Neutral antisite Sn on the Pt sublattice (Sn_Pt) (site 2 of 4) in Pt9SnZr2 (space group P4/mmm) (24 atoms per supercell, pure elements as reference) was studied in optB88-vdW (remark: doubtful: it includes the strain energy of another functional's geometry), where its formation enthalpy equals 3.33 eV.
Within DFT-PBEsol, a neutral vacancy on the Mn sublattice (V_Mn) (next to 4 Br and 2 S) in BiBrMnS2 (space group C2/m) (30 atoms per supercell, pure elements as reference) (remark: not the ground state) is found to have a formation enthalpy of 0.76 eV.
Within DFT-PBEsol, a neutral Rh vacancy (14-fold site) in Y2Rh5P2 (space group P4/mmm) (36-atom cell, from the pure elements) is found to have a formation enthalpy of 1.51 eV.
Within DFT-HSE06, neutral antisite Zn on the Y sublattice (Zn_Y) (8-fold site) in FeY4Zn3 (space group P4/mmm) (32 atoms per supercell, pure elements as reference) (remark: doubtful: it includes the strain energy of another functional's geometry) is found to have a formation enthalpy of 0.42 eV.
Within DFT-PBEsol, a neutral vacancy on the Pd sublattice (v_Pd) in Pd2V3 (space group I4/mmm) (in the vanadium-rich limit, using a cell of 25 atoms) is found to have a formation enthalpy of 1.59 eV.
Neutral antisite As on the Al sublattice (As_Al) (next to 4 As) in Al2As3In3P2 (space group Imm2) (30 atoms per supercell, pure elements as reference) was studied in DFT-HSE06 (remark: doubtful: it includes the strain energy of another functional's geometry), where its formation enthalpy equals 2.66 eV.
Within DFT-HSE06, neutral antisite In on the Te sublattice (In_Te) in Bi2InPd7Te2 (space group I4/mmm) (24 atoms per supercell, pure elements as reference) (remark: doubtful: it includes the strain energy of another functional's geometry) is found to have a formation enthalpy of -0.18 eV.
Within DFT-PBEsol, a neutral N interstitial in ZrTiSi (space group P4/nmm) (24-atom cell, from the pure elements) is found to have a formation enthalpy of -2.62 eV.